Computed values

crystal  system  theory  remark  result
amorphous mixed oxide of indium, gallium and zinc in the atomic proportions 2:1:1  In atom (bonded to 5 O at 2.05 to 2.26 Å) (the lower in coupling of 2 such), pristine, quenched model 3  r²SCAN with semicore states  such values missed their lab check, which had only other elements; a learned potential made the glass  ¹¹⁵In C_Q 189 MHz
gas-phase electron-impact dissociative ionization SF5Br + e⁻ → SF4Br⁺ (weakly bound complex) + F + 2e⁻  -  B2GP-PLYP-D3(BJ)//ωB97X-D3(BJ)  not checked against measurements  reaction threshold energy from thermochemistry at 0 K 12.70 eV